compound, space group, system, theory, remark, result
YGa3As2N2, Pmm2, -, DFT (r2SCAN), -, electronic density of states near the Fermi level (within about 0.4 eV) 0.106 states/eV per atom; excess enthalpy over a mechanical mixture of Pmm2 YGa3N4 and Pmm2 YGa3As4 116.6 meV/atom
Sr3Pt, P312, "Y_Sr defect, 1 in 18", OFR2, -, electronic density of states near the Fermi level (within about 0.4 eV) 0.699 states/eV per atom
RbAgInCl6, C2, "He_i× defect, 27-atom cell", HISS, "doubtful: the average over energy may be far from the value at the Fermi level itself, and can even change the other way", electronic density of states near the Fermi level (within about 0.4 eV) 0.298 states/eV per atom
L12 TiPt3, Pm-3m, "Sc substituting for Pt, 3.7% Sc", DFT (r2SCAN), -, electronic density of states near the Fermi level (within about 0.4 eV) 0.684 states/eV per atom
V6RhGa, Pm-3, "v_Rh× defect, 32-atom cell", HISS, -, electronic density of states near the Fermi level (within about 0.4 eV) 0.753 states/eV per atom
Nb8ReN9, Cm, close pair, DFT-PBEsol, -, electronic density of states near the Fermi level (within about 0.4 eV) 0.281 states/eV per atom
Ni2AuSn, I4/mmm, "As_Sn defect, 1 in 8", DFT (r2SCAN), -, electronic density of states near the Fermi level (within about 0.4 eV) 0.569 states/eV per atom
Ta19VMo12, I4mm, -, optB86b-vdW, -, electronic density of states near the Fermi level (within about 0.4 eV) 0.905 states/eV per atom
InB4P5, Cm, "In_P× defect (next to 3 B), 30-atom cell", GFN1-xTB (tight binding), -, electronic density of states near the Fermi level (within about 0.4 eV) 0.113 states/eV per atom
Sc3Ru2In3, P-62m, -, hybrid DFT (HSE06), -, electronic density of states near the Fermi level (within about 0.4 eV) 0.502 states/eV per atom
Sc4Sb2AsTe, P2/m, "W_Sc defect (next to 2 As, 3 Sb and 1 Te), 1 in 16", hybrid DFT (HSE06), -, electronic density of states near the Fermi level (within about 0.4 eV) 0.240 states/eV per atom
Hf2Pt9Zn, P4/mmm, "Sc_Hf defect, 1 in 8", DFT (r2SCAN), -, electronic density of states near the Fermi level (within about 0.4 eV) 0.521 states/eV per atom
Fe4PdNi7, P-1, -, WC, -, electronic density of states near the Fermi level (within about 0.4 eV) 0.974 states/eV per atom; spin polarization near the Fermi level -62.41 %; largest single-site spin moment (m_max) 2.746 Bohr magnetons
Zr2AuAl3, R-3m, "neutral Al-on-Au antisite, 48-atom cell", DFT (r2SCAN), -, electronic density of states near the Fermi level (within about 0.4 eV) 0.631 states/eV per atom
Mo2CoNi, I4/mmm, "V_Mo× defect, 32-atom cell", DFT-PBEsol, -, electronic density of states near the Fermi level (within about 0.4 eV) 0.939 states/eV per atom; spin polarization near the Fermi level 1.20 %; net μ_spin per cell 2.307 Bohr magnetons; largest single-site spin moment (m_max) 0.301 Bohr magnetons
Mo2AsP, P-6m2, "W substituting for Mo, 1 in 18", hybrid DFT (HSE06), -, electronic density of states near the Fermi level (within about 0.4 eV) 0.348 states/eV per atom
ZnIn4Ga5, P1, "Cd_Ga defect (site 1 of 5), 1 in 15", HISS, -, electronic density of states near the Fermi level (within about 0.4 eV) 0.333 states/eV per atom
ordered Sn0.25Ge0.25Si3.5C, Pm, -, DFT-PBEsol, -, electronic density of states near the Fermi level (within about 0.4 eV) 0.101 states/eV per atom; excess enthalpy over a mechanical mixture of R3m GeSi7C2 and R3m SnSi7C2 -2.034 meV/atom
Mg3Y3Au2Ga, P-62m, "neutral Y vacancy, 27-atom cell", r²SCAN+SOC, -, electronic density of states near the Fermi level (within about 0.4 eV) 0.620 states/eV per atom
Y4SiPTe2, P2/m, "In_Si defect, 1 in 4", DFT (LDA), -, electronic density of states near the Fermi level (within about 0.4 eV) 0.322 states/eV per atom
LaPd9In2, P4/mmm, "Mg_In defect, 1 in 4", hybrid DFT (HSE06), -, electronic density of states near the Fermi level (within about 0.4 eV) 0.430 states/eV per atom
Ba2CoAgN, P4/mmm, "V_Ag× defect, 30-atom cell", r²SCAN+rVV10, -, electronic density of states near the Fermi level (within about 0.4 eV) 0.505 states/eV per atom
TiRh3In2, P4/mmm, -, DFT (LDA), -, electronic density of states near the Fermi level (within about 0.4 eV) 0.596 states/eV per atom
AgAuIn4, I422, -, hybrid DFT (HSE06), doubtful, electronic density of states near the Fermi level (within about 0.4 eV) 0.300 states/eV per atom